Simulation summary

When an H atom (of a hydroxyl; nearest O at 0.970 and 2.24 Å; its O has Ga at 1.94 Å (which has 5 O), In at 2.32 Å (6 O), In at 2.59 Å (5 O)) at interstitial H (charge -1; as a hydroxyl; nearest metals Ga at 2.3 Å, Ga at 2.6 Å, In at 2.6 Å, In at 2.9 Å and Ga at 3.1 Å) in amorphous ternary oxide containing indium and gallium in a mole ratio of 1 to 1 is calculated with DFT-r2SCAN (remark: such values missed their lab check, which had only other elements; a learned potential made the glass; metals trap two of the electrons, and in HSE06 such forms are almost never as stable as charge +1; includes a lasting rearrangement of the glass), the C_Q(²H) is 0.290 MHz and the asymmetry parameter of the nuclear quadrupole interaction is 0.03.
When wurtzite Al0.67Sc0.33N(0001) sandwiched between short-circuited Ru(0001) electrodes (8 cation planes thick, ordered alloy with zigzag chains of the rarer cation, hcp Ru strained to fit the film, abrupt single-domain model, with 1/3 N removed for each outermost cation at its top interface, at the bottom electrode) is calculated with PBEsol with a finer k-mesh on r²SCAN+rVV10 geometries (remark: the same calculation in r2SCAN+rVV10 missed its lab check; includes any change in the interface's bonding), the n-type Schottky barrier for P away from the electrode relative to P toward it is -0.35 eV.
We ran RPBE on r²SCAN geometries on Ru migration by the vacancy mechanism in RhAl (space group Pm-3m) (on Rh's site, paired with a vacancy of Rh, rich limits set by the pure elements or spontaneous vacancies, ignoring other compounds) (remark: the same calculation in r2SCAN missed its lab check; diffusion in real samples may be far faster) and found that its Rh-rich activation energy for diffusion via equilibrium vacancies is 5.33 eV and its Al-rich activation energy for diffusion via equilibrium vacancies is 3.75 eV.
When P diffusion along the coincidence interface of Cu(111) with β-Si3N4(0001) (matched at 9:1 surface cells, rotated by 0°, Si3N4 strained by -0.3% and -0.3%) is calculated with DFT-r2SCAN (remark: this method missed its lab check; an idealized interface; may depend on the cell's width), the activation energy in the easiest direction minus the bulk value is 0.10 eV and the Qgb − Qv + E_seg (minimum over directions, E_seg < 0 for segregation) is -0.43 eV.
When O diffusion along the coincidence interface of Ir(111) with bcc Ta(110) (CSL-type match of 6:5 surface cells, in-plane rotation 19.5°, Ta strain 0.8% and -1.3%) is calculated with DFT-PBEsol (remark: the same calculation in r2SCAN missed its lab check; an idealized interface; metastable, as the host can rebuild around the defect; the defect probably lies lower away from the interface), the E_segr vs the solute in its ground-state site in bulk Ir (<0 = bound) is -3.18 eV.
When the reaction SiHCl3(g) → SiCl3* + H* (dissociative adsorption) at two top atoms that face each other across a trough (bare Si and bare Si) on otherwise H-passivated Si(110) surface (cell cross-section 1.25 nm² parallel to the surface) is calculated with RPBE//r²SCAN+rVV10 (remark: not checked against measurements), the adsorption energy prior to reaction, negative for binding is 0.28 eV and the reaction energy with the separated reactants as the zero of energy, to the product is -1.52 eV.
We ran rev-vdW-DF2 on the reaction MoOCl4* → MoOCl3* + Cl* on Mo(321) precovered with 5.4 Al per nm² (1.11 nm² cell) (remark: this method missed its lab check on clean surfaces' barriers) and found that its apparent activation energy relative to the gas-phase reactant is -5.18 eV and its transition-state energy relative to that on the clean surface, both referenced to the gas phase is 1.61 eV.
We ran rev-vdW-DF2 on an ordered monolayer of the carboxylic acid C9H18O2 (R-COOH → RCOO* + ½ H2, R = octyl) on bare WC(0001), ending in W (3.9 molecules/nm², 2 per cell) (remark: this kind of calculation missed its lab check; such tilts were far too large; a carboxylate has bent over, and binds through its carbon too) and found that its average cant angle of the tails, measured from the surface normal is 44.5 °.
We ran r²SCAN+rVV10 on a short-circuited TiC(111)/ZnO(0001)/TiC(111) capacitor with a wurtzite film and C-terminated electrodes (film thickness 8 cation planes, misfit strain taken up by rock-salt TiC, sharp interfaces, no domain walls, P directed away from the interface at plane 1) (remark: not checked against measurements; the electrode is strained by up to 5.7%; an electrode reconstructed) and found that its electronic density of states D(EF) in cation layer 7 is 0.00088 per eV per cation and its electronic density of states D(EF) in cation layer 8 is 0.0083 per eV per cation.
We ran r²SCAN+rVV10//rev-vdW-DF2 on the reaction Si3H8* + Cl* → SiH3SiH2SiH2* + HCl* on Si-terminated NbSi2(10-12) precovered with 9.1 Cl per nm² (1.53 nm² cell) (remark: the same calculation in rev-vdW-DF2 missed its lab check on clean surfaces' barriers; the surface itself rearranges; an adsorbed state may be short-lived; it may split as it lands; the layer rearranges into a higher form than its reference, and a lower one may exist; the layer has a lower arrangement that the search missed; the barrier may be too high, as the path starts above the reactants' lowest state; the search may have missed a lower arrangement of the layer; may include a further rebuilding of the surface) and found that its activation barrier with respect to the separately adsorbed reactants is 2.68 eV.
We ran r²SCAN with half a core hole on an O atom (neighbours Ga at 1.85 Å (which has 5 O), Ga at 1.86 Å (5 O), Zn at 1.99 Å (4 O)) in amorphous ternary oxide containing gallium and zinc in a mole ratio of 5 to 1 (melt-quench model no. 1, without defects, 1 eV smearing, energy calibration from the experimental ZnO peak position) (remark: such values missed their lab check; a learned potential made the glass) and found that its O K-edge absorption onset at a cross section of 0.25 Mb is 532.49 eV, its O K-edge XAS centroid (528–548 eV) is 539.42 eV, its location of the 1st of 3 maxima in the O K-edge absorption cross-section is 535.5 eV, its hν at the 2nd of 3 O K-edge absorption maxima is 539.3 eV and its photon energy at the 3rd of 3 O K-edge absorption maxima is 544.0 eV.
When a Cl atom (bonded to Hf; 2.3 Å above the adsorbate-free surface's top heavy atom; one of 3 alike) of intact adsorbed HfCl4 on α-quartz SiO2(10-10) with 7.6 vicinal silanols per nm² (coverage 0.76 per nm²) is calculated with HSE06 ΔSCF on r²SCAN+rVV10 geometries (remark: its lab check passed, but had no case like this), the Cl 2p3/2 core ionization energy (relative to the vacuum level of the surface with no adsorbate, calibrated using one experimental peak) is 204.97 eV.
When an O atom (bonded to 1 In, 1 Ga and 1 Zn; to 2 In, 1 Ga and 1 Zn without the defect; 1.70 Å from the defect) at interstitial H (charge -1; as a hydroxyl; nearest metals Zn at 2.4 Å, Zn at 2.5 Å, Ga at 2.5 Å, In at 2.8 Å and Ga at 3.0 Å) in amorphous mixed oxide of indium, gallium and zinc in the atomic proportions 2:1:3 is calculated with DFT-r2SCAN (remark: not checked against measurements; a learned potential made the glass; metals trap two of the electrons, and in HSE06 such forms are almost never as stable as charge +1; includes a lasting rearrangement of the glass; without the cell's charged background, about 0.2 eV higher per unit of positive charge; with the core hole its sign may differ), the O 1s binding energy shift in the initial-state approximation, relative to the O mean in the pristine film is -0.04 eV and the ΔEB(O 1s, initial state) with respect to the same site in the defect-free cell is -0.73 eV.
When ZrO2 with the monoclinic P21/c structure and dual cation substitution by Sc (6.25%) and W (3.12%) (zero stress, one Zr29Sc2WO64 special quasirandom structure (SQS)) is calculated with DFT-r2SCAN (remark: not checked against measurements), the pseudocubic lattice parameter, shortest axis is 5.143 Å, the intermediate axis length of the pseudocubic unit cell is 5.212 Å and the length of the longest pseudocubic cell edge is 5.324 Å.
We ran HSE06 on r²SCAN geometries on an O atom (bonded to 3 In and 1 Ga; 2.92 Å from the defect) at an O vacancy (charge 0; the missing O was bonded to 4 In; nearest metals In at 1.7 Å, In at 2.3 Å, In at 2.6 Å, In at 2.7 Å and Ga at 2.9 Å) in amorphous In-Ga oxide (In:Ga = 3:1) (remark: such values missed their lab check; a learned potential made the glass; it may ionize in a larger cell) and found that its ¹⁷O C_Q is 2.74 MHz.
We ran DFT-PBEsol on a 4-atom Nb cluster on bare MgO(100) (lowest form found, unreacted with the surface) (remark: the same calculation in r2SCAN+rVV10 missed its lab check; the program warned about an electronic state) and found that its average energy per atom needed to remove all atoms of the cluster from the surface to vacuum as free atoms is 5.00 eV.
When the reaction CH3C(O)2CHC(C)O* → CH3C(O)O* + CHC(C)O* on Ir(100) is calculated with r²SCAN+rVV10//rev-vdW-DF2 (remark: the same calculation in rev-vdW-DF2 missed its lab check), the barrier height from the adsorbed reactant to the transition state is 0.91 eV.
We ran r²SCAN + T-matrix and Boltzmann transport on a substitutional H impurity at the Te site in zinc-blende ZnTe (1E20 defects/cm3 of charge +1, H shifted off its lattice site (interstitial-like, adjacent vacancy), phonon scattering by carriers not included) (remark: this method missed its lab check on dopants that give free carriers; the defect's scattering is probably a little low) and found that its average phonon-defect scattering rate at 0.5 THz is 0.72 ns⁻¹, its average phonon-defect scattering rate at 1 THz is 23 ns⁻¹, its average phonon-defect scattering rate at 1.5 THz is 78 ns⁻¹ and its average phonon-defect scattering rate at 2 THz is 85 ns⁻¹.
When gaseous ZrS2 (name: zirconium disulfide) is calculated with G0W0@ωB97X-D3(BJ)//ωB97X-D3(BJ) (remark: not checked against measurements), the ionization energy of occupied level 7, counted from the highest, degenerate levels grouped is 19.4 eV and the ionization energy of occupied level 8, counted from the highest, degenerate levels grouped is 37.3 eV.
When the elementary step Si2H6* → 2 SiH3* on a tetragonal MoSi2(112) slab with Si termination and 19.4 Mo/nm² preadsorbed (1.24 nm² of surface per periodic cell) is calculated with harmonic transition-state theory on rev-vdW-DF2 (remark: this method missed its lab check on clean surfaces' barriers; the surface itself rearranges; the layer rearranges into a lower form than its reference; the path may rise further; only an estimate, as no saddle converged; further bonds break past the saddle), the log10 of the reactive uptake coefficient per gas-surface collision at T = 300 °C is 0.0.
When the gas-phase reaction Cu(Me-amd) → CuH + CH3NC(CH3)NCH2 (Me-amd: N,N'-dimethylacetamidinate) is calculated with transition-state theory on CCSD(T)//PBE0-D3(BJ) with Lindemann falloff (remark: the same calculation in ωB97M-V missed its lab check on main-group rates; the saddle lies below the separated products), the common logarithm of an upper bound to k in s⁻¹ at 300 °C, N2 bath gas at 100 Pa is 2.2.
We ran optB88-vdW//rev-vdW-DF2 on adsorbed Si2H6 on Ru(0001) with preadsorbed F at 11.8 atoms/nm² (1.02 nm² of surface per periodic cell) (remark: the same calculation in rev-vdW-DF2 missed its lab check on clean surfaces; it may split as it lands) and found that its adsorption energy (negative values indicate binding) is -1.32 eV.
When a C atom (in C5HF6O2; bonded to 3 F and C; one of 2 alike) of reacted hexafluoroacetylacetone (enol) (split into C5HF6O2 (on N and Si) and H (on N)) on bare (0001)-oriented β-Si3N4 surface (surface concentration Γ = 0.67 nm⁻²) is calculated with r²SCAN on r²SCAN+rVV10 geometries (remark: the surface is metastable, as it has a lower form; other products may be lower), the ground-state QTAIM charge of C is 1.86 e, the Bader charge on C in the core-hole state, including the charge of the hole is 0.92 e, the Bader electrons gained by the adsorbate upon core-hole creation (overestimates the charge transfer) is 0.29 and the full span of initial-state C 1s XPS shifts within the set of like atoms (highest − lowest) is 0.11 eV.
When the reaction Rh(acac)(cod)* → Rh(cyclo[CH2CH2CHCHCH2CHCHCH])(acac)* + H* on Rh(211) precovered with 11.2 B per nm² (1.78 nm² cell, acac: acetylacetonate, cod: 1,5-cyclooctadiene) is calculated with r²SCAN+rVV10//rev-vdW-DF2 (remark: the same calculation in rev-vdW-DF2 missed its lab check on clean surfaces' barriers; the barrier may be far too high, as the path may not begin at the reactant's lowest pose; the clean surface was searched harder than the layer; the slab's lower magnetic state isn't used; it binds differently on the clean surface), the transition-state energy relative to that on the clean surface, both referenced to the gas phase is 1.21 eV.
We ran harmonic transition-state theory on r²SCAN+rVV10//rev-vdW-DF2 on the reaction NiCl2* + H* → NiCl* + HCl* on Ni(111) (remark: the same calculation in rev-vdW-DF2 missed its lab check on barriers; the saddle is only one stage's, and another may be higher; DFT didn't follow the whole path) and found that its lg(kf/s⁻¹) at 200 °C, site-normalised, unit coverages is -7.9, its lg(kf/s⁻¹) at 300 °C, site-normalised, unit coverages is -3.9, its lg(kf/s⁻¹) at 400 °C, site-normalised, unit coverages is -1.1 and its log10 of the reverse rate constant in s⁻¹ at 300 °C, per site at unit coverages is 11.9.
When the reaction Pb (adatom) + Si (top layer) → Pb (top layer) + Si (adatom) (an adatom's exchange into the top layer) on clean Si0.75Ge0.25(001)-(2×1), coherently strained to the Si lattice constant (−1.0%) (cell cross-section 2.36 nm² parallel to the surface) is calculated with transition-state theory on r²SCAN+rVV10 (remark: not checked against measurements; a structure isn't fully relaxed; one random arrangement of the alloy), the log10 of the rate constant in s⁻¹ at 400 °C is 2.8, the log10 of the rate constant in s⁻¹ at 600 °C is 5.1, the log10 of the rate constant in s⁻¹ at 800 °C is 6.6 and the log10 of the rate constant in s⁻¹ at 1000 °C is 7.6.
When solid La(C11H21Si2)3 (C11H21Si2 has SMILES C[Si](C)(C)c1cc[c-]([Si](C)(C)C)c1) (molecular crystal, space group P21/c, Z = 4 in the primitive cell, hypothetical structure based on the Y analogue) is calculated with rev-vdW-DF2, the ⟨La–C⟩ is 2.843 Å, the closest approach of carbon and hydrogen atoms in different molecules is 2.69 Å, the closest intermolecular H···H contact is 2.24 Å and the closest intermolecular C···C contact is 3.47 Å.
When a defect pair of a substitutional Ca impurity at the Ga site and a substitutional Al impurity at the Ga site in beta-Ga2O3 (charge +1, spin 1, on the Ga site with 6 O at a mean 2.00 Å and the Ga site with 6 O at a mean 2.00 Å, about C1 symmetry, nucleus: Ga with 6 O at 1.93 to 2.07 Å, 2.07 Å from the atom with the most spin) is calculated with r²SCAN on HSE06 geometries (remark: the isotropic part lacks core polarization; in a test radical the isotropic part was over 25% off the all-electron value), the A_iso(⁶⁹Ga) is -22.1 MHz and the ⁶⁹Ga anisotropic hyperfine parameter b (A∥ = a + 2b) is -0.30 MHz.
When the reaction Ge-H* + ZnEt2 → Ge-Et* + ZnHEt (ligand's swap with surface hydrogen) on 2×1-reconstructed Ge(100) with each dimer atom terminated by one H (cell cross-section 1.28 nm² parallel to the surface) is calculated with r²SCAN+rVV10, the d(Ge–C) at the TS (bond formed) is 2.67 Å, the d(Zn–H) at the TS (bond formed) is 1.64 Å, the TS bond length of the Ge–H bond that is cleaved is 1.92 Å, the TS bond length of the Zn–C bond that is cleaved is 2.10 Å and the lower bound on the imaginary frequency of the transition state is 124 cm^-1.
When a Se vacancy with added 2 H near the interface of amorphous Al2O3 on monolayer WSe2 (located in the single layer of WSe2, 1.6 Å off interface #1) is calculated with TASK (remark: one site in one model; includes a wider rearrangement of the stack; the same calculation in HSE06 missed its lab check), the +2/+1 transition energy above the valence-band top of single-layer WSe2 is 0.30 eV, the +1/0 transition energy above the valence-band top of single-layer WSe2 is 0.78 eV, the 0/-1 transition energy above the valence-band top of single-layer WSe2 is 1.28 eV, the 0/-2 transition energy above the valence-band top of single-layer WSe2 is 1.16 eV and the -1/-2 transition energy above the valence-band top of single-layer WSe2 is 1.05 eV.
We ran RPBE on r²SCAN+rVV10 geometries on an orthorhombic (Pca2_1) Hf0.5Zr0.5O2(001) ferroelectric capacitor with Mo(110) electrodes at zero bias (8-cation-plane ordered-alloy film, bcc Mo electrodes strained to the film's in-plane lattice, abrupt monodomain model, P referenced to cubic fluorite, top electrode's interfacial plane replaced by Ru, polarization directed toward the top interface) (remark: the same calculation in HSE06 missed its lab check; an electrode reconstructed) and found that its electron injection barrier at the electrode from which the polarization points away is 1.52 eV, its electron barrier Φe at the interface with positive bound polarization charge is 2.36 eV, its hole Schottky barrier height with polarization pointing away from the interface is 2.65 eV and its hole barrier height for polarization directed toward the interface is 1.82 eV.
We ran DFT-r2SCAN on an O atom (bonded to 1 Ga and 3 Zn; 3.96 Å from the defect) at interstitial H (charge -1; as a hydroxyl; nearest metals Zn at 2.2 Å, Zn at 2.4 Å, Zn at 2.4 Å, Zn at 2.5 Å and Zn at 2.6 Å) in amorphous Ga-Zn oxide (Ga:Zn = 1:2) (remark: such values missed their lab check; a learned potential made the glass; metals trap two of the electrons, and in HSE06 such forms are almost never as stable as charge +1; includes a lasting rearrangement of the glass) and found that its ¹⁷O C_Q is 2.27 MHz and its asymmetry parameter of the nuclear quadrupole interaction is 0.73.